Computed values

| crystal | case | method | remark | most stable charge state over the full Si bandgap [e] |
|---|---|---|---|---|
| Si4O5N2/Si(001) | Si dangling bond (backed by three Si, a centre of the Pb family) with added OH near the interface, z = 0.9 Å into Si, with z = 0 at interface 1 | HISS | one site in one model; shallow levels aren't counted; a lower structure may be missing | 0.00 |
| a Si dangling bond (backed by three Si) with N in place of the Si near the interface of nitrided SiO2 on Si(001) | 1.4 Å into the Si from interface 1 | HISS | one site in one model; shallow levels aren't counted | 0.00 |
| an O vacancy near the interface of HfO2/SiO2 on Si(001) | 1.6 Å into the amorphous SiO2 from interface 2, the first interface of SiO2 with HfO2, at a site bonded to 2 Si | DFT-HSE06 | one site in one model; shallow levels aren't counted | 0.00 |
| Si dangling bond (Si_3≡Si•) with added H near the HfO2/Si(001) interface | in the silicon, 0.6 Å away from interface 1 with HfO2, top (001) face | DFT-HSE06 | one site in one model; shallow levels aren't counted; a lower structure may be missing | 0.00 |